Simulation summary

Compound; Space group; Functional; Result
tetragonal TmBi2O4I; P4/mmm; r²SCAN; "root-mean-square displacement of iodine along the c axis at 298 K 0.132 angstrom; I RMS displacement ⊥ c at 298 K 0.104 angstrom"
trigonal Cs2CeCl6; P-3m1; r²SCAN+rVV10; "root-mean-square displacement of cesium along the c axis at 298 K 0.163 angstrom; Cs RMS displacement ⊥ c at 298 K 0.164 angstrom; root-mean-square displacement of cerium along the c axis at 298 K 0.137 angstrom; Ce RMS displacement ⊥ c at 298 K 0.120 angstrom; root-mean-square displacement of chlorine along the c axis at 298 K 0.172 angstrom; Cl RMS displacement ⊥ c at 298 K 0.173 angstrom"
orthorhombic Ba2ZnP2; Ibam; r²SCAN+rVV10; "√⟨u_a²⟩ of Ba at 298 K 0.113 angstrom; r.m.s. amplitude of vibration of barium parallel to the b axis at 298 K 0.106 angstrom; root-mean-square displacement of barium along the c axis at 298 K 0.110 angstrom; √⟨u_a²⟩ of Zn at 298 K 0.105 angstrom; r.m.s. amplitude of vibration of zinc parallel to the b axis at 298 K 0.112 angstrom; root-mean-square displacement of zinc along the c axis at 298 K 0.102 angstrom"
alpha-Zr2N2S; -; r²SCAN; "root-mean-square displacement of zirconium along the c axis at 298 K 0.059 angstrom; Zr RMS displacement ⊥ c at 298 K 0.057 angstrom; root-mean-square displacement of nitrogen along the c axis at 298 K 0.066 angstrom; N RMS displacement ⊥ c at 298 K 0.068 angstrom; root-mean-square displacement of sulfur along the c axis at 298 K 0.069 angstrom; S RMS displacement ⊥ c at 298 K 0.078 angstrom"
orthorhombic LaYS3; Pnma; r²SCAN+rVV10; "√⟨u_a²⟩ of La at 298 K 0.086 angstrom; r.m.s. amplitude of vibration of lanthanum parallel to the b axis at 298 K 0.129 angstrom; root-mean-square displacement of lanthanum along the c axis at 298 K 0.107 angstrom; √⟨u_a²⟩ of Y at 298 K 0.085 angstrom; r.m.s. amplitude of vibration of yttrium parallel to the b axis at 298 K 0.091 angstrom; root-mean-square displacement of yttrium along the c axis at 298 K 0.096 angstrom"
TiS3; P21/m; r²SCAN+rVV10; "√⟨u_a²⟩ of Ti at 298 K 0.091 angstrom; r.m.s. amplitude of vibration of titanium parallel to the b axis at 298 K 0.067 angstrom; root-mean-square displacement of titanium along the c axis at 298 K 0.084 angstrom; √⟨u_a²⟩ of S at 298 K 0.095 angstrom; r.m.s. amplitude of vibration of sulfur parallel to the b axis at 298 K 0.098 angstrom; root-mean-square displacement of sulfur along the c axis at 298 K 0.100 angstrom"
orthorhombic Cu2SiTe2Se; Cmc21; r²SCAN; "√⟨u_a²⟩ of Cu at 298 K 0.127 angstrom; r.m.s. amplitude of vibration of copper parallel to the b axis at 298 K 0.127 angstrom; root-mean-square displacement of copper along the c axis at 298 K 0.122 angstrom; √⟨u_a²⟩ of Si at 298 K 0.095 angstrom; r.m.s. amplitude of vibration of silicon parallel to the b axis at 298 K 0.097 angstrom; root-mean-square displacement of silicon along the c axis at 298 K 0.098 angstrom"
hexagonal La3AgSnS7; P63; r²SCAN; "root-mean-square displacement of silver along the c axis at 298 K 0.156 angstrom; Ag RMS displacement ⊥ c at 298 K 0.100 angstrom; root-mean-square displacement of lanthanum along the c axis at 298 K 0.097 angstrom; La RMS displacement ⊥ c at 298 K 0.090 angstrom; root-mean-square displacement of tin along the c axis at 298 K 0.079 angstrom; Sn RMS displacement ⊥ c at 298 K 0.100 angstrom"